{"formula": "CoAg6F12", "sg": "P-1", "xc": "r²SCAN+U", "states at the Fermi level [per eV per atom]": 0.36}
{"formula": "MnCoLi3O6", "sg": "C2", "xc": "r²SCAN+U shifted to the HSE06 gap", "refractive index at 589 nm (perpendicular to the ab plane)": 2.62, "refractive index at 589 nm (along a)": 3.52, "refractive index at 589 nm (along b)": 3.51}
{"formula": "KMnC3N3", "sg": "P21/c", "xc": "r2SCAN", "field gradient Vzz (K) [×10²¹ V/m²]": -0.76, "field gradient's asymmetry (K)": 0.54, "quadrupole coupling size (K) [MHz]": 1.11, "highest NQR line (K) [MHz]": 0.583}
{"formula": "SmTl3Sb2Se6", "sg": "C2/m", "case": "121Sb Mössbauer effect", "xc": "r²SCAN+rVV10", "isomer shift against InSb (Sb) [mm/s]": -7.83, "quadrupole coupling (Sb) [mm/s]": 0.86, "field gradient Vzz (Sb) [×10²¹ V/m²]": -1.96, "field gradient's asymmetry (Sb)": 0.20}
{"formula": "ZnK2Rb2Sb2", "sg": "R-3m", "xc": "r²SCAN+rVV10", "field gradient Vzz (Sb) [×10²¹ V/m²]": 11.1, "field gradient's asymmetry (Sb)": 0.00, "quadrupole coupling size (Sb) [MHz]": 146, "highest NQR line (Sb) [MHz]": 43.7}
{"formula": "Nb4TiSr3O15", "sg": "Pc", "xc": "r2SCAN", "hole mass (along a) [m_e]": 1.3}
{"formula": "GaRh4MgSc2", "sg": "P4/mmm", "xc": "r2SCAN", "plasma frequency [eV]": 4.47, "rms Fermi velocity [×10⁵ m/s]": 6.16, "resistivity times mean free path [×10⁻¹⁶ Ω m²]": 16.0, "lowest plasma frequency [eV]": 4.47, "highest plasma frequency [eV]": 4.48, "resistivity times mean free path along best axis [×10⁻¹⁶ Ω m²]": 16.0}
{"formula": "Ga2PdHf6", "sg": "P-62m", "xc": "r2SCAN", "permittivity at 633 nm (ε1)": 4.9, "permittivity at 633 nm (ε2)": 21}